Simulation summary

Calculations on FeTaF6 [Fm-3m] (-2% uniaxial strain along [001]) with CHGNet 0.3.0 (machine-learned potential) (remark: without LO-TO splitting) yield a maximum zone-center phonon frequency (no LO-TO splitting) of 478 cm-1.